Formula, Case, Theory, Remark, "Core-level Rh 3d5/2 binding energy (from the Fermi level, calibrated to one measured line) [eV]", Core-level Rh 3d5/2 binding-energy shift (relative to the substrate's own line) [eV]
bare Rh(111) slab, "surface Rh atom (bonded to 9 Rh, and to Br of the adsorbate; 0.1 Å above the adsorbate-free surface's top heavy atom) beside intact adsorbed HBr, adsorbate coverage of 1.01 per nm²", RPBE ΔSCF on r²SCAN+rVV10 geometries, "at best metastable, as a reacted form is lower", 306.92, -0.30